1. Sr$_6$CaHf(BO$_3$)$_6$ [R-3], Ho$_{Ca}$: r2SCAN with HSE06 band edges (remark: 4f levels left out) (0/+) charge transition level above the VBM 5.14 eV, (0/+) charge transition level below the CBM 1.33 eV
2. eta-carbide-type W$_3$Fe$_3$N, dilute limit of Cu doping: r2SCAN meta-GGA (remark: it replaces Fe) ΔH$_{sol}$ at saturation 0.35 eV, change in volume on solute incorporation -1.0 Å³ per solute atom
3. MgCd$_2$Te$_3$ [Cc], Te$_{Cd}$, 4a position with (x, y, z) = (0.0, 0.42, 0.0): r2SCAN+rVV10 with HSE06 band edges (2-/-) charge transition level above the VBM 1.54 eV, (2-/-) charge transition level below the CBM 0.61 eV
4. gallium phosphide, O$_{P}$-Cd$_{Ga}$ complex: HSE06 hybrid DFT (2-/0) charge transition level above the VBM 1.88 eV, (2-/0) charge transition level below the CBM 0.35 eV